Compound  Space group  Theory  Result
Pt2MoV  P4/mmm, no. 123  r2SCAN  abs(CQ) for Mo 0.428 MHz; highest-frequency Mo NQR line 0.128 MHz; zz component of the Pt electric-field-gradient tensor in its principal axis system -7.59 ×10²¹ V/m²; η of the EFG at Pt 0.50
Al2GaIr2NiZr3  Amm2, no. 38  r2SCAN  abs(CQ) for Ir 848 MHz; highest-frequency Ir NQR line 426 MHz
NiRh4Ir2Pt2  C2/m  r2SCAN  abs(CQ) for Ir 102 MHz; highest-frequency Ir NQR line 52.0 MHz; zz component of the Pt electric-field-gradient tensor in its principal axis system -0.63 ×10²¹ V/m²; η of the EFG at Pt 0.37
Ga8IrLa2  P4/mmm, no. 123  r2SCAN  abs(CQ) for Ir 58.1 MHz; highest-frequency Ir NQR line 29.0 MHz
IrNiLa3  C2/m, no. 12  r2SCAN  abs(CQ) for Ir 353 MHz; highest-frequency Ir NQR line 183 MHz
AuZr2Mg  P4mm, no. 99  r2SCAN  abs(CQ) for Au 97.5 MHz; highest-frequency Au NQR line 48.7 MHz
Os2NaK3O8  P-3m1, no. 164  r2SCAN  abs(CQ) for Os 98.1 MHz; highest-frequency Os NQR line 49.0 MHz
AuIr2Ba6  P-31m, no. 162  r2SCAN  abs(CQ) for Ir 87.1 MHz; highest-frequency Ir NQR line 43.6 MHz; zz component of the Au electric-field-gradient tensor in its principal axis system -5.57 ×10²¹ V/m²; η of the EFG at Au 0.00; abs(CQ) for Au 73.7 MHz; highest-frequency Au NQR line 36.9 MHz
SrIrCu3  Cmcm  r2SCAN  abs(CQ) for Ir 159 MHz; highest-frequency Ir NQR line 84.8 MHz
AuPt3Sr2As4  P-4m2, no. 115  r2SCAN  abs(CQ) for Au 38.0 MHz; highest-frequency Au NQR line 19.0 MHz
ZnAu2SrSi  I-4m2, no. 119  r2SCAN  abs(CQ) for Au 241 MHz; highest-frequency Au NQR line 132 MHz
Sn3IrRh4Sr2  P-4m2, no. 115  r2SCAN  abs(CQ) for Ir 175 MHz; highest-frequency Ir NQR line 87.3 MHz